First-principles data

When tetragonal BeSiP₂ (I4̄2d, tetragonal) (temperature: 300) is calculated with DFT-r2SCAN, the lattice thermal conductivity in its best direction at 300 K by the Boltzmann equation in r2SCAN is 131.61 W/(m K), the mean lattice thermal conductivity with one isotope of each element at 300 K by the Boltzmann equation in r2SCAN is 128.76 W/(m K), the share of the heat-carrying phonons' scattering that is by four-phonon collisions at 300 K by the Boltzmann equation in r2SCAN is 5.1 %, the free path beyond which half of the heat is carried at 300 K by the Boltzmann equation in r2SCAN is 638.2 nm, the lattice thermal conductivity along a at 300 K by the Boltzmann equation in r2SCAN is 123.90 W/(m K) and the lattice thermal conductivity along b at 300 K by the Boltzmann equation in r2SCAN is 123.90 W/(m K). When triclinic MnGaV₂O₈ (P1̄, triclinic) is calculated with r²SCAN+U, the density is 4.24 g/cm³ and the energy above competing phases is 24 meV/atom. We ran r²SCAN+rVV10 on orthorhombic Zn₂InNS₂ (Cmc2₁, orthorhombic) (temperature: 300) and found that its lattice thermal conductivity in its best direction at 300 K by the Boltzmann equation in r2SCAN is 15.77 W/(m K), its mean lattice thermal conductivity with one isotope of each element at 300 K by the Boltzmann equation in r2SCAN is 15.38 W/(m K), its share of the heat-carrying phonons' scattering that is by four-phonon collisions at 300 K by the Boltzmann equation in r2SCAN is 11.0 %, its free path beyond which half of the heat is carried at 300 K by the Boltzmann equation in r2SCAN is 234.8 nm, its lattice thermal conductivity along a at 300 K by the Boltzmann equation in r2SCAN is 14.11 W/(m K) and its lattice thermal conductivity along b at 300 K by the Boltzmann equation in r2SCAN is 15.07 W/(m K). We ran DFT-r2SCAN on orthorhombic Tb₂Al (Pnma, orthorhombic) (remark: 4f moments left out) and found that its net magnetic moment is 0.00 μB per atom. We ran r²SCAN+U on hexagonal iron(III) iodate (P6₃, hexagonal) and found that its volume is 15.1 Å³ per atom. When orthorhombic Mn₂Ge (Pnma, orthorhombic) is calculated with DFT-r2SCAN, the formation energy is -0.17 eV per atom. When trigonal YIn₇N₈ (P3m1, trigonal) is calculated with r²SCAN+rVV10, the bulk modulus is 139 GPa. When the (210) tetragonal Si(SeO₃)₂ surface (P4₂/m, tetragonal) is calculated with r²SCAN+rVV10 (remark: perhaps lowered by a distortion), the surface energy is 0.11 J/m². We ran DFT-r2SCAN on rhombohedral ordered MgSe₀.₅S₀.₅ (R3m, rhombohedral) and found that its bulk modulus is 54 GPa. We ran DD-r²SCANH with spin-orbit coupling on 1T-zirconium diselenide (P3̄m1, trigonal) and found that its excess of the least direct gap over the band gap by DD-r2SCANH is 0.88 eV. When orthorhombic Lu₂HfO₅ (Imm2, orthorhombic) (temperature: 300) is calculated with Boltzmann equation in PET-MAD, on a structure that the potential relaxed and DFT didn't, the mean lattice thermal conductivity at 300 K by the Boltzmann equation in a learned potential is 4.61 W/(m K), the lattice thermal conductivity in its best direction at 300 K by the Boltzmann equation in a learned potential is 5.07 W/(m K), the lattice thermal conductivity in its worst direction at 300 K by the Boltzmann equation in a learned potential is 3.77 W/(m K), the ratio of the best direction's lattice thermal conductivity to the worst's at 300 K by the Boltzmann equation in a learned potential is 1.35, the mean lattice thermal conductivity with one isotope of each element at 300 K by the Boltzmann equation in a learned potential is 4.62 W/(m K) and the mean width of the phonons, as a share of their frequency, at 300 K by the Boltzmann equation in a learned potential is 3.00 %. When orthorhombic PtSnS₃ (Pnma, orthorhombic) is calculated with r²SCAN+rVV10, the net magnetic moment is 0.00 μB per atom. We ran DFT-PBEsol on orthorhombic Ti₂NiAl₄Si (Pmmm, orthorhombic) and found that its shear modulus is 83 GPa and its Young's modulus is 204 GPa. We ran DFT-PBEsol on monoclinic Li₄C₄As (P2₁/m, monoclinic) and found that its volume is 12.0 Å³ per atom. We ran r²SCAN+U on orthorhombic NiGeO₃ (Pnma, orthorhombic) and found that its largest atomic moment is 1.70 μB, its magnetisation is 0.00 T and its lead of parallel spins over the best other order is -5 meV per magnetic atom. When monoclinic Cr₂TiV₂O₁₀ (P2₁/c, monoclinic) (temperature: 300) is calculated with Boltzmann equation in r²SCAN+U, the mean width of the phonons, as a share of their frequency, at 300 K by the Boltzmann equation in r2SCAN+U is 0.99 % and the share of the lattice thermal conductivity that is tunnelling between modes at 300 K by the Boltzmann equation in r2SCAN+U is 4.84 %. When hexagonal ScTiN₂ (P6₃/mmc, hexagonal) is calculated with DFT-r2SCAN, the formation energy is -1.97 eV per atom. When monoclinic Y₄Cr₂NbSbO₁₄ (C2/m, monoclinic) is calculated with a learned potential, Reuss's bound at 300 K, on a structure that the potential relaxed and DFT didn't, the Reuss bulk modulus at 300 K by a learned potential is 191.2 GPa. When tetragonal Hf₅N₄ (I4/m, tetragonal) is calculated with DFT-r2SCAN, the density is 13.62 g/cm³, the energy above competing phases is 43 meV/atom, the cohesive energy is 7.37 eV/atom and the states at Fermi level is 0.44 per eV per atom. When tetragonal Ga₄SnSb₂Se (I4̄2m, tetragonal) is calculated with strained cells' stresses (r²SCAN+rVV10), the longitudinal modulus, as AMSET was given it is 95 GPa. We ran strained cells' levels (r²SCAN, without spin-orbit coupling) on CuIn5Te8 (I-4m2) (temperature: 600, bands: hse06, carriers: holes, doping: 19) and found that its holes' deformation potential is 1.7 eV. When NiPtS2Br2 (R-3m) is calculated with r²SCAN+rVV10, the shear modulus is 23 GPa and the Young's modulus is 58 GPa. When MgCdSb4 (P21) is calculated with DFT-HSE06, the computed band gap is 1.41 eV. When tetragonal Be₆Al₆C₃Se₅S₄ (P4̄m2, tetragonal) (temperature: 300) is calculated with DFT-r2SCAN, the lattice thermal conductivity in its best direction at 300 K by the Boltzmann equation in r2SCAN is 58.89 W/(m K), the mean lattice thermal conductivity with one isotope of each element at 300 K by the Boltzmann equation in r2SCAN is 57.68 W/(m K), the share of the heat-carrying phonons' scattering that is by four-phonon collisions at 300 K by the Boltzmann equation in r2SCAN is 4.8 %, the free path beyond which half of the heat is carried at 300 K by the Boltzmann equation in r2SCAN is 110.3 nm, the lattice thermal conductivity along a at 300 K by the Boltzmann equation in r2SCAN is 58.89 W/(m K) and the lattice thermal conductivity along b at 300 K by the Boltzmann equation in r2SCAN is 58.89 W/(m K). We ran DFT-r2SCAN on delafossite AuAlO₂ (R3̄m, rhombohedral) (temperature: 300) and found that its lattice thermal conductivity along c at 300 K by the Boltzmann equation in r2SCAN is 35.23 W/(m K). When the (013) orthorhombic KIn₃Cl₆ surface (Pmc2₁, orthorhombic) is calculated with r²SCAN+rVV10 (remark: perhaps lowered by a distortion), the surface energy is 0.11 J/m². We ran MS2 on monoclinic MgMn₄Be₁₀As₁₀ (C2/m, monoclinic) and found that its shear modulus is 40 GPa and its Young's modulus is 104 GPa. We ran DFT-HSE06 on tetragonal silicon disulfide (I4̄, tetragonal) and found that its computed least direct gap is 3.87 eV, its density is 1.83 g/cm³ and its energy above competing phases is 28 meV/atom. As measured, SiS2 (Ibam) has a density of 2020 kg/m³, or 2.02 g/cm³ (298 K). When PrNdW2N6 (R3) is calculated with r²SCANh, the formation energy is -1.13 eV per atom. When ZnO (F-43m) (temperature: 300) is calculated with DFT-r2SCAN, the lattice thermal conductivity in its best direction at 300 K by the Boltzmann equation in r2SCAN is 53.00 W/(m K), the mean lattice thermal conductivity with one isotope of each element at 300 K by the Boltzmann equation in r2SCAN is 59.53 W/(m K), the share of the heat-carrying phonons' scattering that is by four-phonon collisions at 300 K by the Boltzmann equation in r2SCAN is 13.8 %, the free path beyond which half of the heat is carried at 300 K by the Boltzmann equation in r2SCAN is 122.4 nm, the lattice thermal conductivity along a at 300 K by the Boltzmann equation in r2SCAN is 53.00 W/(m K) and the lattice thermal conductivity along b at 300 K by the Boltzmann equation in r2SCAN is 53.00 W/(m K). In the lab, ZnO (wurtzite, P63mc) shows a thermal conductivity of 60 W/(m K) (in the basal plane). When the (100) triclinic MgCd₃Si₄As₈ surface (P1, triclinic) is calculated with DFT-r2SCAN, the surface energy is 0.58 J/m². When cubic DyHg (Pm3̄m, cubic) is calculated with DFT-r2SCAN, the density is 12.00 g/cm³, the energy above competing phases is -47 meV/atom and the states at Fermi level is 0.69 per eV per atom.